Simulation summary

crystal  theory  d_min(O–Co), adsorbate O to surface Co [Å]  O–H bond distance in the adsorbate [Å]
H₂O/CoSi₂(110) with mixed Co/Si termination  rev-vdW-DF2  2.17  0.98